DFT results

formula & system & theory & remark & reacting H-Br distance at the transition state [angstrom] & reacting Mo-O distance at the transition state [angstrom] & reacting O-H distance at the transition state [angstrom] & reacting Mo-Br distance at the transition state [angstrom] \\
\hline
amorphous SiO2 with 4.1 OH per nm² & reaction O-H* + MoO2Br2 → O-MoO2Br* + HBr at a full inhibitor layer of bis(dimethylamino)dimethylsilane (bound by SiMe2(NMe2)2 + H* → SiC4H12N* + C2H7N; 2.1 per nm²), less one molecule per cell,, 1.45 nm² cell & r2SCAN+rVV10 & an unconfirmed saddle; one patch of a glass that a learned potential made; the reference layer relaxed to a lower form; the slab has a lower form & 1.53 & 2.03 & 1.47 & 3.74 \\
amorphous Al2O3 with 7.2 OH per nm² & reaction O-H* + MoO2Br2 → O-MoO2Br* + HBr at a full inhibitor layer of aniline (bound by aniline + OH* → C6H6N* + H2O; 4.5 per nm²), 1.11 nm² cell & r2SCAN+rVV10 & one patch of a glass that a learned potential made; the slab has a lower form & 1.55 & 2.22 & 1.49 & 3.09 \\